Calculated properties

Pca2_1 ZrO2 (001) slab in vacuum (6 cation layers), polar axis c, with 1 × (F⁻ added on the positive face and O replaced by F on the negative face) per 27 Å² cell / r2SCAN+rVV10 (remark: not checked against measurements) / effective coordination number in cation layer 1 (counted from the polarization's positive face): 5.4 / effective coordination number in cation layer 2 (counted from the polarization's positive face): 6.9 / effective coordination number in cation layer 3 (counted from the polarization's positive face): 6.8 / effective coordination number in cation layer 4 (counted from the polarization's positive face): 6.8 / effective coordination number in cation layer 5 (counted from the polarization's positive face): 6.6 / effective coordination number in cation layer 6 (counted from the polarization's positive face): 5.7